| formula | symmetry | system | theory | remark | result |
|---|---|---|---|---|---|
| 4H-SiC | P63mc | Ge on Si's site next to vanadium (V, which isn't a vacancy) on Si's site, 4H polytype, charge 0, spin 1/2, on the hexagonal site of Si and the quasi-cubic site of Si, about Cs symmetry, nucleus: V with 4 C at 1.95 to 1.98 Å, part of the defect and with the most spin | hybrid DFT (HSE06) | not checked against measurements | CQ(⁵¹V) -6.65 MHz; electric field gradient asymmetry parameter 0.37 |
| t-Hf0.5Zr0.5O2 (112) slab in vacuum (P42/nmc, 8 cation layers) | - | indexed on a 3.6 × 3.6 × 5.2 Å cell, Hf and Zr in alternate planes, at -1.5% biaxial strain, bare | HSE06 on r²SCAN+rVV10 geometries | not checked against measurements; the k-mesh can miss a band edge | Eea relative to the bulk conduction-band edge (mean of both sides) 2.05 eV |
| O dangling bond with one Ge backbond close to the interface of GeO2 on Ge(110) | - | 1.8 Å into the amorphous GeO2 from interface 1, total charge 0, reaction: O-H → bare O + H in a nearby bond | HSE06 + transition-state theory with a kT/h prefactor | one path at one site in one model; not checked against measurements | decadic logarithm of the forward rate constant in 1/s, corrected for zero-point energy, at 125 °C -23.9; decadic logarithm of the forward rate constant in 1/s, corrected for zero-point energy, at 400 °C -8.6 |
| Si2Cl6* on Ni/Si-terminated NiSi(111) precovered with 2.6 PF3/nm² | - | 1.16 nm² cell | rev-vdW-DF2 | - | net Bader charge of the adsorbate 0.02 e; adsorption-induced work function change -0.09 eV; highest-frequency harmonic mode of the adsorbate 591 cm⁻¹ |
| a-InGaZnO (In:Ga:Zn = 4:1:1) | - | In atom (bonded to 4 O and 1 H; to 5 O without the defect; 2.14 Å from the defect) at an O vacancy holding two H (charge +2; as one H on metal and a hydroxyl; the missing O was bonded to 3 In; nearest metals In at 2.1 Å, In at 2.1 Å, In at 2.2 Å, In at 3.0 Å and In at 3.5 Å) | DFT (r2SCAN) | not checked against measurements; a learned potential made the glass; the structure isn't a minimum in HSE06; without the cell's charged background, about 0.2 eV higher per unit of positive charge; with the core hole its sign may differ | initial-state contribution to the In 1s binding energy shift from the average over In atoms in the defect-free film 0.67 eV; initial-state ΔBE(In 1s) vs. the same atom without the defect 0.64 eV |
| surface reaction Si(CH3)3* → Si(CH3)2* + CH3* on η2 CuAl(001) (Al/Cu termination, b < c < a setting) | - | - | r²SCAN+rVV10//rev-vdW-DF2 | the same calculation in rev-vdW-DF2 missed its lab check | intrinsic activation energy of the surface step, from the adsorbed reactant 0.81 eV |
| surface reaction CC(O)CCHO_ads → CC(O)CCO_ads + H_ads on single-crystal Ir(100) | - | - | harmonic transition-state theory on r²SCAN+rVV10//rev-vdW-DF2 | the same calculation in rev-vdW-DF2 missed its lab check on barriers | lg(k_fwd/s⁻¹) at 200 °C 2.8; lg(k_fwd/s⁻¹) at 300 °C 4.7; lg(k_fwd/s⁻¹) at 400 °C 6.0; log10 kb (s⁻¹ per site, unit coverages) at 300 °C 4.3 |
| monoclinic ZrO2 | #14 | pair made of a C atom occupying an O lattice site and a Si atom occupying a Zr lattice site, charge -1, spin 1/2, on the O site with 4 Zr at a mean 2.21 Å, about C1 symmetry, nucleus: Si with 3 O at 1.66 to 1.73 Å and 1 C at 1.86 Å, part of the defect, 1.86 Å from the atom with the most spin | hybrid DFT (HSE06) | this charge is never the stable one; the isotropic part lacks core polarization | A_iso(²⁹Si) 45.0 MHz; silicon-29 dipolar hyperfine coupling constant (A∥ − A_iso)/2 -1.41 MHz |
| hydroxylated (101) face of α-cristobalite SiO2 with 4.9 OH nm⁻² present as single silanols | - | band of the symmetric N-H stretch of NH2 bonded to Hf (one mode per cell) at the reacting site after the step O-HfI3* + NH3 → O-HfI2(NH2)* + HI (earlier: HfI4 binds at O-H and loses I as HI), 1.6 nm² cell | rev-vdW-DF2 | such values missed their lab check in r2SCAN+rVV10; the product may have lower forms | band position (harmonic approximation) 3372 cm⁻¹ |
| perovskite BaTiO3 with 4 La for Ba and 4 Al for Ti in 8 formula units | - | one quasi-random cell, stress-free | DFT-LDA | not checked against measurements | energy with respect to 0.5 BaTiO3 + 0.5 LaAlO3 in their perovskite phases 148.3 meV per formula unit |
| Ta–Hg pair (neutral atoms, isolated) | - | lowest electronic state found, classical scattering by the repulsive part of the potential, by centre-of-mass energy | scalar-relativistic CCSD(T) | not checked against measurements; less sure, as one determinant describes the pair poorly | momentum-transfer cross section at 100 eV 5.68 Å²; momentum-transfer cross section at 300 eV 3.73 Å² |
| single S atom on suspended graphene containing a hexavacancy (one C6 ring removed) | - | - | HSE06-D3(BJ) on r²SCAN+rVV10 geometries | barely checked against measurements | adsorption energy at the most favorable site (isolated-atom reference, positive if exothermic) 7.55 eV; energy of the deepest site relative to adsorption on the pristine sheet -7.01 eV |
| a-GaZnO (Ga:Zn = 5:1) | - | Ga atom (neighbours O at 1.83, 1.84, 1.84 and 1.87 Å; nearest metal Ga at 2.86 Å; 2.46 Å from the defect) at an O vacancy (charge +2; the missing O was bonded to 3 Ga; nearest metals Ga at 2.2 Å, Ga at 2.4 Å, Ga at 2.5 Å, Ga at 2.5 Å and Ga at 2.8 Å) | DFT (r2SCAN) | such values missed their lab check; a learned potential made the glass; includes a lasting rearrangement of the glass | ⁷¹Ga quadrupolar coupling constant C_Q 10.5 MHz; quadrupolar asymmetry parameter ηQ 0.31 |
| 5-cation-layer CeO2(111) slab (fluorite, Fm-3m) in vacuum | - | with 3 HCl taken up on each face per 51 Å² cell | r²SCAN+rVV10 | not checked against measurements | average cation Bader charge in cation layer 1 from the surface (averaged over both surfaces) 2.37 e; average cation Bader charge in cation layer 2 from the surface (averaged over both surfaces) 2.39 e; average cation Bader charge in cation layer 3 from the surface (averaged over both surfaces) 2.39 e |
| hydroxylated monoclinic HfO2(-111), with 2.3 terminal OH and 2.3 bridging OH per nm² | - | band of the Hf-O stretch of OH bonded to two Hf (mixed with the bend of OH bonded to two Hf; antisymmetric Hf-O stretch of O bonded to four Hf; the lower in wavenumber of 2 such; one mode per cell) at the reacting site before the step O-H* + O-Hf(OH)3* → (O)2Hf(OH)2* + H2O (earlier: HfCl4 binds at O-H and loses Cl as HCl, then H2O replaces the grafted group's Cl with OH, releasing HCl (three times)), 1.3 nm² cell | DFT (PBEsol) | such values missed their lab check in r2SCAN+rVV10; less sure, as it couples to atoms that were held | band position (harmonic approximation) 461 cm⁻¹ |
| gaseous SiH3O | - | name: siloxy radical | binary-encounter-Bethe (BEB) theory on G0W0 levels//ωB97X-D3(BJ) | not checked against measurements | total electron-impact ionization cross section Q_ion(100 eV) 5.48 Å²; total electron-impact ionization cross section Q_ion(200 eV) 4.37 Å²; total electron-impact ionization cross section Q_ion(500 eV) 2.58 Å²; total electron-impact ionization cross section Q_ion(1000 eV) 1.56 Å² |
| protolytic elimination of HBr from ScBrF2 + HF to form ScF3 in the gas phase | - | - | collision-limit rate theory on PW6B95-D3(BJ)//ωB97X-D3(BJ) | the same calculation in ωB97M-V missed its lab check on rates; no saddle was found, and the real rate may be far lower | base-10 logarithm of an upper limit to the limiting high-pressure rate constant k∞ in cm³ molecule⁻¹ s⁻¹ at 100 °C -9.3; base-10 logarithm of an upper limit to the limiting high-pressure rate constant k∞ in cm³ molecule⁻¹ s⁻¹ at 200 °C -9.3; base-10 logarithm of an upper limit to the limiting high-pressure rate constant k∞ in cm³ molecule⁻¹ s⁻¹ at 300 °C -9.3; base-10 logarithm of an upper limit to the limiting high-pressure rate constant k∞ in cm³ molecule⁻¹ s⁻¹ at 400 °C -9.2 |
| a shorted capacitor of polar (Pca21) Hf0.5Zr0.5O2 (001) between RuAl(110) electrodes | - | 8 cation planes thick, ordered alloy, CsCl-type RuAl strained to fit the film, abrupt single-domain model, polarization counted from cubic fluorite, with 1/2 O added for each outermost cation at its top interface, polarized toward the top interface, at the interface that the polarization points away from | r²SCAN+rVV10 | not checked against measurements | number of contacts from film O to electrode Al, normalized by interface area 7.6 per nm²; minimum distance between O in the film and Al in the electrode 1.83 Å; mean contact distance d(O_film–Al_electrode) 1.86 Å; number of contacts from film O to electrode Ru, normalized by interface area 11.4 per nm²; minimum distance between O in the film and Ru in the electrode 2.13 Å; mean contact distance d(O_film–Ru_electrode) 2.22 Å |
| reaction AlH3(N(CH3)3)* → AlH3* + N(CH3)3* on Al-terminated Al3Ti(110) precovered with 15.0 F per nm² | - | 1.4 nm² cell | harmonic transition-state theory on rev-vdW-DF2 | this method missed its lab check on clean surfaces' barriers; the surface itself rearranges; counts from the reactant's rearranged layer; may include a further rebuilding of the surface; may be too fast, as any rise to the separated fragments isn't counted | log10 of the reactive sticking coefficient at 300 °C, neglecting site blocking by the layer -10.4 |
| wurtzite GaN | - | pair made of a Fe atom occupying a Ga lattice site and a Ga vacancy, net spin 5 μB at charge -1 and 6 μB at charge -2 | HISS | may be a broken-symmetry spin state; the spin is unsure; such barriers missed their lab check, and real ones can be far lower | Marcus hole-capture barrier, q = -2 1.13 eV |
| (100) surface of Si0.5Ge0.5 with each dimer capped by OH at silicon and H at germanium, the groups alternating sides along the row | - | Cl atom (bonded to Si of the surface) of reacted ClF3 (split into Cl (on Si) and 3 × F (on Si)), coverage 0.82 per nm² | r²SCAN ΔSCF on r²SCAN+rVV10 geometries | one random arrangement of the alloy; other products may be lower | EB(Cl 2p3/2) (adsorbate-free surface E_vac = 0, calibrated to one experimental line) 204.41 eV |
| ordered Ga0.5Al0.5Sb | #115 | Mn atom occupying a Ga lattice site, an ordered alloy | DD-RSH-CAM | spin-orbit coupling matters here, and is left out; may be too deep; less sure for a partly filled d or f shell; this method missed its lab check | acceptor level (0/-) above Ev 0.14 eV; acceptor level (0/-) below Ec 1.02 eV |
| reaction Hf(CH3O)(MeCp)2(CH3)* → Hf(CH3O)(MeCp)2(CH2)* + H* on Hf/N-terminated HfN(100) | - | - | r²SCAN+rVV10//rev-vdW-DF2 | the same calculation in rev-vdW-DF2 missed its lab check | intrinsic activation energy of the surface step, from the adsorbed reactant 1.10 eV; apparent activation energy relative to the gas-phase reactant -1.75 eV |
| aniline adsorbed on amorphous Ta2O5 with 4.7 OH per nm² | - | coverage 0.79 per nm², intact | r²SCAN+rVV10 | one small patch, and a learned potential made the glass; the surface is metastable, as it has a lower form | shortest bond from adsorbate N to surface Ta 2.44 Å; largest change in carbon-nitrogen bond length on adsorption 0.040 Å; largest change in nitrogen-hydrogen bond length on adsorption 0.011 Å |
| the gas-phase addition CrO2Cl2 + BCl3 → CrO(BCl2O)Cl3 | - | - | PW6B95-D3(BJ)//ωB97X-D3(BJ) | not checked against measurements; part of the path wasn't followed, so the barrier may be higher | H(TS) − ΣH(isolated starting reactants) at 298 K for step 2 of 2 on the singlet path 46.2 kJ mol⁻¹ |
| protolytic elimination of CH3CHCH2 from Co(CH2CHCH2)(CO)3 + HI to form CoI(CO)3 in the gas phase | - | - | ωB97X-D3(BJ) | - | length of the new cobalt–iodine bond in the first reaction product 2.45 Å; MBO(Co–I) for the new bond in the first product 1.01; Hirshfeld charge q(Co) in the first product 0.02 e; H-C distance (new bond, second product) 1.10 Å; Mayer bond order of the second product's new hydrogen–carbon bond 0.96 |
| 2-atom niobium nucleus on the clean distorted cubic TaN(100) surface | - | lowest flat-lying form | DFT (PBEsol) | a soft, vacancy-free slab, unlike the real crystal | closest Nb···Nb contact within the cluster 2.37 Å; nearest-neighbour distance to surface N 2.02 Å; cluster net charge from Bader analysis 0.55 e; net spin magnetisation of the cluster by Hirshfeld partitioning 0.0 Bohr magnetons; energy to detach the cluster from the support with its shape held frozen (positive if bound) 7.80 eV |
| WO2Cl(ads) → WO2(ads) + Cl(ads) on WSi2(112) (tetragonal, Si termination, O precoverage 12.9 nm⁻²) | - | 1.24 nm² cell | rev-vdW-DF2 | this method missed its lab check on clean surfaces' barriers; the saddle has no imaginary mode on a rigid slab; the surface itself rearranges; the layer rearranges into a higher form than its reference, and a lower one may exist; may include a further rebuilding of the surface | ΔETS relative to the clean surface (gas-phase reference for both) 1.51 eV |
| solid Ca(dme)(C5H5)2 | - | molecular crystal, space group Fdd2, 2 formula units per primitive cell | rev-vdW-DF2 | this method missed its lab check on differences between like compounds; this functional's sublimation energies depend on the pseudopotentials | E_sub (no ZPE or thermal corrections) 137.5 kJ mol⁻¹; Δ_subH at 298 K 131.3 kJ mol⁻¹; rigid-molecule static sublimation energy (in-crystal molecular geometry) 146.4 kJ mol⁻¹; conformational energy change from the in-crystal to the relaxed gas-phase geometry -8.9 kJ mol⁻¹ |
| adsorbed BF3 on β-Ga2O3(010) after fluorination to 2.9 terminal plus 8.7 bridging F per nm² | - | coverage 0.73 per nm², intact | HSE06-D3//r²SCAN+rVV10 | not checked against measurements; the surface is metastable, as it has a lower form | energy of adsorption, negative when adsorption is favorable -1.00 eV |
| one sulfur atom incorporated on the cobalt sublattice of CoSi2 at 3.8 Å below the Co/Si-terminated (110) face | - | - | rev-vdW-DF2 | this method missed its lab check on pure metals | substitution energy E_sub with μ_S = E(H2S) − E(H2) in the gas phase and μ_Co from FM bulk Co 1.89 eV |
| Si-H bond breaking by aqueous OH⁻ etchant on silicon (Si(SiH3)3-H cluster model) | - | no further explicit waters, etchant at 1 mol/L, associative path | ωB97M-V/SMD//B3LYP-D4 | this method missed its lab check; with so few waters the barrier may be far off | free energy of activation ΔG_act (25 °C, max. rise from reactants or any prior minimum) 46.0 kJ mol⁻¹; log10 of the Eyring rate constant per bond (s⁻¹) at 25 °C and 1 M etchant 4.7 |